DFT results

| Compound | Symmetry | Case | Method | Remark | Result |
|---|---|---|---|---|---|
| GaAgZr | P-62m | - | DFT (LDA) | - | E_f -0.30 eV per atom |
| WTiRb2N4 | I-4 | -1% biaxial strain in the (001) plane | PBEsol+DMFT | - | highest long-lived on-site d-electron moment in the paramagnetic (PM) phase 0.033 μB; instantaneous d-shell moment (maximum over sites) 1.334 μB |
| ordered In0.8Ga0.2N | I-4 | - | vdW-DF-C09 | - | E_f -0.28 eV per atom |
| Y2OsPt3Si4 | P-4m2 | - | DFT (LDA) | - | calculated band-gap energy 0.00 eV |
| MgC2 | P4_2/mnm | -0.75% biaxial strain in the (110) plane | hybrid DFT (HSE06) | doubtful | hole effective mass (harmonic mean over directions) 1.319 m0 |
| FeBe5 | F-43m | spins ferromagnetic | N12-SX | - | average DOS within approximately ±0.4 eV of the Fermi level 0.215 states/eV per atom; spin polarisation in the vicinity of the Fermi level -52.62 %; highest spin moment of any atom 1.847 μB |
| AlB3N3As | Pm | - | DFT (LDA) | doubtful: it includes the strain energy of another functional's geometry | E_f -0.73 eV per atom |
| cubic perovskite NbCaO3 | Pm-3m | - | RPA@r2SCAN | - | E_f -2.88 eV per atom |
| Zr2ScAs | Cmcm | - | MACE-MPA-0 (machine-learned potential) | - | Hill-averaged shear modulus GH 40.45 GPa; polycrystalline Young's modulus (Hill) 106.0 GPa; isotropic Poisson ratio (VRH) 0.310; polycrystalline longitudinal sound velocity 4.964 km s⁻¹; polycrystalline transverse sound velocity 2.603 km s⁻¹; θD from elastic constants 314.1 K |
| GaCoHf4 | P4/mcc | - | DFT-PBEsol | without LO-TO splitting | highest-frequency Γ mode without LO–TO splitting 229 1/cm |
| BiSnTe3 | P-31m | - | DFT (r2SCAN) | doubtful: it includes the strain energy of another functional's geometry | E_f -0.21 eV per atom |
| Tl2LiAlH6 | Fm-3m | - | HSE06+BSE | - | median optical transition energy 4.481 eV |